Computed values

According to r2SCAN+D3(BJ), orthorhombic InAlSe3 (indium aluminum selenide) (Cmc2_1) has a GH of 16.04 GPa, a Young's modulus E in the Hill approximation of 41.70 GPa and a Poisson's ratio νH in the Hill approximation of 0.300.
At the CHGNet 0.3.0 (machine-learned potential) level, rhombohedral MnHfF6 (manganese hafnium fluoride) (R-3) shows a GH of 12.19 GPa, a Young's modulus E in the Hill approximation of 30.44 GPa, a stiffness matrix element C11 of 33.14 GPa, a stiffness matrix element C12 of 4.56 GPa, a stiffness matrix element C13 of 18.50 GPa and a stiffness matrix element C33 of 44.60 GPa.
At the GGA-PBEsol level, Ra2ScSbO6 (Fm-3m) shows a GH of 93.73 GPa, a Young's modulus E in the Hill approximation of 232.1 GPa, a stiffness matrix element C11 of 260.5 GPa, a stiffness matrix element C12 of 91.60 GPa, a stiffness matrix element C44 of 100.5 GPa and a Poisson's ratio νH in the Hill approximation of 0.238.
At the SevenNet-0 (machine-learned potential) level, monoclinic PbGeSi16C2 (Cm) shows a GH of 27.34 GPa, a Young's modulus E in the Hill approximation of 73.01 GPa, a maximum zone-centre vibrational frequency of the computational cell of 718.1 cm⁻¹, a Poisson's ratio νH in the Hill approximation of 0.335, an isotropic aggregate VP of 5.870 km/s and a polycrystalline shear wave velocity of 2.924 km/s.
At the MACE-MPA-0 (machine-learned potential) level, rhombohedral Li-Zr-Cu-Au compound LiZrCu3Au (R3m) shows a GH of 40.42 GPa, a Young's modulus E in the Hill approximation of 108.0 GPa, a maximum zone-centre vibrational frequency of the computational cell of 305.6 cm⁻¹, a Poisson's ratio νH in the Hill approximation of 0.336, an isotropic aggregate VP of 4.326 km/s and a polycrystalline shear wave velocity of 2.152 km/s.
At the PET-OMAD-S (machine-learned potential) level, tetragonal Li2CdSiTe4 (I-42m) shows a GH of 10.83 GPa, a Young's modulus E in the Hill approximation of 28.95 GPa, a stiffness matrix element C11 of 43.16 GPa, a stiffness matrix element C12 of 28.14 GPa, a stiffness matrix element C13 of 21.61 GPa and a stiffness matrix element C33 of 38.62 GPa.
At the r²SCAN level, tetragonal Mn-Co-Ga compound MnCo3Ga4 (P4/mmm) (remark: doubtful) shows a GH of 65.53 GPa, a Young's modulus E in the Hill approximation of 170.9 GPa, a stiffness matrix element C11 of 194.3 GPa, a stiffness matrix element C12 of 113.9 GPa, a stiffness matrix element C13 of 128.2 GPa and a stiffness matrix element C33 of 179.4 GPa.
According to PET-OMat-S (machine-learned potential), tetragonal LaYSc2Zn2In2 (P-4m2) has a GH of 25.26 GPa, a Young's modulus E in the Hill approximation of 66.07 GPa, a maximum zone-centre vibrational frequency of the computational cell of 195.0 cm⁻¹, a Poisson's ratio νH in the Hill approximation of 0.307, an isotropic aggregate VP of 3.956 km/s and a polycrystalline shear wave velocity of 2.086 km/s.
At the PET-OMat-S (machine-learned potential) level, rhombohedral Ti-Ru-Pt-Al compound Ti2Ru4PtAl3 (R3m) shows a GH of 107.5 GPa, a Young's modulus E in the Hill approximation of 274.2 GPa, a stiffness matrix element C11 of 344.0 GPa, a stiffness matrix element C12 of 132.8 GPa, a stiffness matrix element C13 of 136.1 GPa and a stiffness matrix element C33 of 338.1 GPa.
According to PET-MAD-S 1.6 (machine-learned potential), Pd6Au3In2Sb (Immm) has a GH of 32.05 GPa, a Young's modulus E in the Hill approximation of 88.69 GPa, a Poisson's ratio νH in the Hill approximation of 0.384, an isotropic aggregate VP of 3.625 km/s, a polycrystalline shear wave velocity of 1.574 km/s and a Debye characteristic temperature from elastic data of 206.2 K.
At the PET-OMat-S (machine-learned potential) level, monoclinic Sr2Ca2SiGe3N4 (Pm) shows a GH of 40.07 GPa, a Young's modulus E in the Hill approximation of 101.4 GPa, a maximum zone-centre vibrational frequency of the computational cell of 834.1 cm⁻¹, a Poisson's ratio νH in the Hill approximation of 0.265, an isotropic aggregate VP of 5.292 km/s and a polycrystalline shear wave velocity of 2.991 km/s.
At the DFT-LDA level, orthorhombic H2HgNCl (Pmma) shows a GH of 12.23 GPa, a Young's modulus E in the Hill approximation of 34.01 GPa and a Poisson's ratio νH in the Hill approximation of 0.391.
According to PET-OMat-S+D3(BJ) (machine-learned potential), trigonal In6TeS2Se3 (P3m1) has a GH of 14.90 GPa, a Young's modulus E in the Hill approximation of 37.98 GPa, a stiffness matrix element C11 of 63.69 GPa, a stiffness matrix element C12 of 22.12 GPa, a stiffness matrix element C13 of 14.46 GPa and a stiffness matrix element C33 of 36.01 GPa.
At the MACE-MPA-0 (machine-learned potential) level, InGaLu2O6 (C2/m) shows a GH of 69.73 GPa, a Young's modulus E in the Hill approximation of 183.8 GPa, a maximum zone-centre vibrational frequency of the computational cell of 614.7 cm⁻¹, a mixing energy relative to GaLuO3 and InLuO3 in the Cmcm structure of 9.971 meV atom⁻¹, a Poisson's ratio νH in the Hill approximation of 0.318 and an isotropic aggregate VP of 5.346 km/s.
According to PET-OMat-S (machine-learned potential), monoclinic Mg2Ni10AsP3 (C2) has a GH of 53.77 GPa, a Young's modulus E in the Hill approximation of 143.6 GPa, a maximum zone-centre vibrational frequency of the computational cell of 436.1 cm⁻¹, a mixing energy relative to MgNi5P2 and MgNi5As2 in the Immm structure of 3.581 meV atom⁻¹, a Poisson's ratio νH in the Hill approximation of 0.335 and an isotropic aggregate VP of 5.739 km/s.
According to PET-MAD-S 1.6 (machine-learned potential), Sr4Cu4Si7Ge (Cm) has a GH of 50.20 GPa, a Young's modulus E in the Hill approximation of 121.4 GPa, a maximum zone-centre vibrational frequency of the computational cell of 397.8 cm⁻¹, a Poisson's ratio νH in the Hill approximation of 0.209, an isotropic aggregate VP of 5.389 km/s and a polycrystalline shear wave velocity of 3.268 km/s.
According to PET-OMat-S (machine-learned potential), tetragonal V-Pd-Au compound VPd2Au2 (I4/mmm) has a GH of 41.08 GPa, a Young's modulus E in the Hill approximation of 112.8 GPa, a stiffness matrix element C11 of 228.4 GPa, a stiffness matrix element C12 of 87.76 GPa, a stiffness matrix element C13 of 124.8 GPa and a stiffness matrix element C33 of 193.9 GPa.
At the MACE-MPA-0 (machine-learned potential) level, triclinic Rb4GeO4 (P-1) shows a GH of 8.97 GPa, a Young's modulus E in the Hill approximation of 24.55 GPa, a maximum zone-centre vibrational frequency of the computational cell of 651.7 cm⁻¹, a Poisson's ratio νH in the Hill approximation of 0.368, an isotropic aggregate VP of 3.284 km/s and a polycrystalline shear wave velocity of 1.501 km/s.
At the PET-OMAD-S (machine-learned potential) level, rhombohedral Au-Zn-Sn compound Au3ZnSn3 (R-3) shows a GH of 10.06 GPa, a Young's modulus E in the Hill approximation of 28.47 GPa, a stiffness matrix element C11 of 77.88 GPa, a stiffness matrix element C12 of 65.80 GPa, a stiffness matrix element C13 of 39.00 GPa and a stiffness matrix element C33 of 71.12 GPa.
According to GGA-PBEsol, rhombohedral In3Ga2P4Sb (R3m) has a GH of 31.85 GPa, a Young's modulus E in the Hill approximation of 81.90 GPa, a stiffness matrix element C11 of 110.8 GPa, a stiffness matrix element C12 of 39.69 GPa, a stiffness matrix element C13 of 35.38 GPa and a stiffness matrix element C33 of 131.3 GPa.
According to PET-MAD-S 1.6 (machine-learned potential), tetragonal Zn2SnGeAs4 (I-4) has a GH of 35.82 GPa, a Young's modulus E in the Hill approximation of 89.91 GPa, a maximum zone-centre vibrational frequency of the computational cell of 250.7 cm⁻¹, a mixing energy relative to ZnSnAs2 and ZnGeAs2 in the I-42d structure of 6.270 meV atom⁻¹, a Poisson's ratio νH in the Hill approximation of 0.255 and an isotropic aggregate VP of 4.494 km/s.
At the MACE-MPA-0 (machine-learned potential) level, tetragonal Ni-Au-In compound Ni2AuIn2 (P4/mbm) shows a GH of 26.12 GPa, a Young's modulus E in the Hill approximation of 71.66 GPa, a stiffness matrix element C11 of 131.1 GPa, a stiffness matrix element C12 of 90.27 GPa, a stiffness matrix element C13 of 83.01 GPa and a stiffness matrix element C33 of 91.95 GPa.
According to SevenNet-l3i5 (machine-learned potential), monoclinic Hf-Zr-Co compound Hf5ZrCo2 (Cm) has a GH of 23.57 GPa, a Young's modulus E in the Hill approximation of 66.29 GPa, a maximum zone-centre vibrational frequency of the computational cell of 173.5 cm⁻¹, a mixing energy relative to Zr3Co and Hf3Co in the Cmcm structure of 0.718 meV atom⁻¹, a Poisson's ratio νH in the Hill approximation of 0.406 and an isotropic aggregate VP of 3.557 km/s.
At the MACE-MPA-0 (machine-learned potential) level, YNpH4 (P4/mmm) shows a GH of 42.05 GPa, a Young's modulus E in the Hill approximation of 107.2 GPa, a mixing energy relative to NpH2 and YH2 in the Fm-3m structure of 10.61 meV atom⁻¹, a Poisson's ratio νH in the Hill approximation of 0.274, an isotropic aggregate VP of 4.223 km/s and a polycrystalline shear wave velocity of 2.357 km/s.